Simulation summary

isolated neutral Cr–Sn atom pair, state: lowest found, energy reference: free atoms | scalar-relativistic LDA (remark: not checked against measurements) | E<sub>int</sub> at R = 2.2 Å: -1.404 eV | E<sub>int</sub> at R = 2.4 Å: -2.008 eV